DFT results

Compound; Space group; System; Method; Result
Zn2VO4; Imma; -; PBE+U; highest spin magnetic moment among all atomic sites 1.010 μB
MgZrO3; Cm; -3.6% biaxial strain in the (001) plane; CHGNet 0.3.0 (machine-learned potential); "ΔE vs. the undeformed cell 21.13 meV atom⁻¹; direction-averaged in-plane stress σip (positive for tension) -7.827 GPa"